Computed values

The complex formed by substitutional Al and substitutional C in diamond-cubic Ge (Fd-3m, cubic) (at the measured lattice, charge -1, C3v symmetry) was studied in HSE, where its Al-C bond distance at the defect in the 64-site cell with one k-point equals 2.066 Å.